Calculated properties

We ran optB86b-vdW on r2SCAN geometries on W migration by the interstitial mechanism in NbN in P-6m2 (remark: not checked against measurements; a lower path may be missing) and found that its migration barrier (along [001]) is 2.10 eV, its migration barrier (in all three dimensions) is 2.55 eV and its solution energy at the highest saddle (against bulk W) is 14.35 eV.

When the reaction N-H* + Si(nPr)(OMe)3 → N-Si(nPr)(OMe)2* + MeOH (Si(nPr)(OMe)3 = trimethoxy(propyl)silane) on AlN(0001) with 3/4 ML NH2 and 1/4 ML NH3 on the top-layer Al atoms (1.00 nm² surface unit cell) is calculated with optB88-vdW//r2SCAN+rVV10 (remark: not checked against measurements; the polar slab has an unscreened field), the reaction energy (from the separated reactants to the adsorbed products) is 0.15 eV, the reaction energy (from the separated reactants to the separated products) is 0.63 eV, the reaction energy (from the separated reactants to the separated products, with the surface annealed) is 0.39 eV and the desorption energy of the gaseous product is 0.48 eV.

When the reaction Al* + F* + H2(g) → AlH* + HF(g) at a top Al atom (originally bonded to 2 O and 2 F) on amorphous Al2O3 (7.2 F nm⁻²) (surface unit cell of 1.11 nm²) is calculated with HSE06-D3(BJ)//r2SCAN+rVV10 (remark: not checked against measurements; one patch of a glass that a learned potential made; the surface is metastable, as it has a lower form), the reaction energy of the ligand's uptake is 1.63 eV.

When N on Si's site in beta-Si3N4 in P63/m (charge 0, spin 1/2, about C1 symmetry, nucleus: N with 2 Si at 1.64 Å, 2.31 Å from the atom with the most spin) is calculated with r2SCAN on HSE06 geometries (remark: in a test radical the isotropic part was over 25% off the all-electron value), the isotropic ¹⁴N hyperfine coupling a is 48.0 MHz and the axial ¹⁴N hyperfine coupling b (A∥ = a + 2b) is 9.08 MHz.

We ran transition-state theory on rev-vdW-DF2//r2SCAN+rVV10 on the reaction [C4H7O]* + Hf(OtBu)4 → OtBu* + [C4H7O]Hf(OtBu)3* (Hf(OtBu)4 = tetrakis(tert-butoxo)hafnium) at a full inhibitor layer of butanal (bound by butanal → C4H7O* + ½ H2; 3.8 per nm²), less one molecule per cell, on clean Ru(0001) surface (lateral cell area 1.57 nm², under 10 Pa of gas) (remark: not checked against measurements; with estimated vibrations) and found that its log10 of the rate constant of the reaction from the adsorbed state in s⁻¹ (250 °C) is -11.7.

When the Ruddlesden-Popper phase Sr3Ti2O7 with 1 K-for-Sr and 1 Ta-for-Ti substitutions per 2 formula units (lowest arrangement found, stress-free, space group Amm2, the ideal Ruddlesden-Popper cell's axes a ≤ b) is calculated with PBEsol on r2SCAN+rVV10 geometries (remark: not checked against measurements), the mean Born effective charge of K along a is 1.11 e, the mean Born effective charge of K along b is 1.11 e, the mean Born effective charge of K along c is 1.41 e, the mean Born effective charge of Sr along a is 2.46 e, the mean Born effective charge of Sr along b is 2.46 e and the mean Born effective charge of Sr along c is 2.64 e.

We ran HISS on F_O in a-Ga2O3 (on a threefold-coordinated O site with Ga neighbors at 1.82, 1.84 and 1.89 Å in the pristine host) (remark: a learned potential made the glass; not checked against measurements; one site in one model; the ion has left its site, so it's more like an interstitial near a neutral vacancy) and found that its transition level below conduction band (+1/-1) is 0.33 eV.

We ran PBE0-D3(BJ) on gaseous BMe3(PH3) and found that its B-C distance (centre to ligand) is 1.618 Å, its B-P distance (centre to ligand) is 2.006 Å, its intrinsic atomic orbital charge on the central B is 0.01 e and its Bader charge on the central B is 1.82 e.

We ran rev-vdW-DF2//r2SCAN+rVV10 on the reaction [C4H9S]* + Ru(EtCp)2 → EtCp* + [C4H9S]Ru(EtCp) (Ru(EtCp)2 = bis(ethylcyclopentadienyl)ruthenium) at a full inhibitor layer of butanethiol (bound by BuSH → C4H9S* + ½ H2; 6.1 per nm²), less one molecule per cell, on clean Cu(111) surface (1.48 nm² surface unit cell) (remark: not checked against measurements; a higher saddle may lie on the way; an inhibitor lifts off the surface, over an unknown barrier; an unconfirmed saddle; includes a rearrangement of the surface; the top may be a constrained point on the way into the layer) and found that its transition-state energy (relative to the separated reactants) is 2.27 eV and its activation barrier (from the adsorbed state) is 2.95 eV.

We ran r2SCAN on HSE06 geometries on Mg on In's site next to a vacancy of In in bixbyite In2O3 in Ia-3 (charge -1, spin 1/2, on the In site with 6 O at a mean 2.18 Å and the In site with 6 O at a mean 2.19 Å, about C1 symmetry, nucleus: O with 4 In at 2.16 to 2.26 Å, 3.61 Å from the atom with the most spin) (remark: in a test radical the isotropic part was over 25% off the all-electron value) and found that its isotropic ¹⁷O hyperfine coupling a is -6.42 MHz and its axial ¹⁷O hyperfine coupling b (A∥ = a + 2b) is -3.65 MHz.

We ran r2SCAN+rVV10 + harmonic transition-state theory on rescaled r2SCAN geometries and vibrations on O(i) migration in V in Im-3m (H2O/H2 atmosphere at 1 bar per gas, treated as a dilute solid solution with no compound precipitation) (remark: the same calculation in r2SCAN missed its lab check on diffusivities; run without spin, though r2SCAN would give the crystal moments; beyond the dilute limit, so only a formal value) and found that its log10 of the permeability in atoms/(m s) (100 °C) is 37.7, its log10 of the permeability in atoms/(m s) (400 °C) is 30.0 and its log10 of the permeability in atoms/(m s) (800 °C) is 26.5.

We ran ωB97M(2) with measured sublimation enthalpies on the reaction Ir(acac)(CO)2(g) + 1/2 BH3(g) → Ir(s) + 1/2 BH2OC(CH3)(CHC(CH3)(O))(g) + 2 CHCOH(g) + 1/2 CO2(g) (acac: acetylacetonate) (remark: the same calculation in ωB97M-V missed its lab check) and found that its reaction enthalpy at 298 K is 4.64 eV.